DFT results

| formula | theory | d_TS(Si-H), breaking bond [angstrom] | magnitude of the TS imaginary frequency with the slab atoms held fixed [cm⁻¹] | total net Bader charge of the adsorbed species in the TS geometry [e] | E_ZPE(TS) − E_ZPE(IS) [eV] |
|---|---|---|---|---|---|
| H transfer from adsorbed SiH3N(CH3)2 to the Ni/Si-terminated NiSi(010) surface (unit cell with b < a < c) to give SiH2N(CH3)2* and H* | rev-vdW-DF2 | 2.42 | 191 | -0.40 | -0.04 |